MnFe3 (P-6m2), neutral vacant iron site (Va_Fe) (next to 12 Fe), Mn-rich case, periodic cell with 36 atoms; r²SCAN; formation energy 2.63 eV